Simulation summary

Compound	Case	Functional	Remark	Log10 of the rate of crossing the barrier in s⁻¹ (from the gas at 1 Torr, per free site, 25 °C)	Log10 of the rate of crossing the barrier in s⁻¹ (from the gas at 1 Torr, per free site, 250 °C)	Log10 of the rate of crossing the barrier in s⁻¹ (from the gas at 1 Torr, per free site, 600 °C)
(111) surface of silicon with every outermost atom terminated by a single hydrogen atom	etch step (*Si)GeH2Cl + HCl(g) → *SiH + GeH2Cl2(g) (HCl breaking the last Ge-Si back bond), 1.15 nm² surface cell	transition-state theory on RPBE//r²SCAN+rVV10	r2SCAN+rVV10 missed its lab check on barriers	-30.7	-16.4	-8.7